DFT results

Compound	System	Method	Remark	Result
interstitial O near the interface of amorphous ZrO2 on amorphous Al2O3	5.3 Å into the amorphous ZrO2 from interface 1, bonded to 3 Zr at charge +2, bonded to 3 Zr at charge -2	TASK	one site in one model; a metastable level in HSE06; its depth differs with its charge; the same calculation in HSE06 missed its lab check	E_t − E_v (0/-1), a-ZrO2 1.18 eV
O vacancy in the vicinity of the a-SiO2/a-ZrO2 interface	a-ZrO2 side, 4.0 Å from interface 2, site with 3 Zr nearest neighbors	HISS	one site in one model; a nearby site is lower; a lower state of another sort isn't counted; a lower structure may be missing; the same calculation in HSE06 missed its lab check	E_t − E_v (+2/+1), a-ZrO2 3.51 eV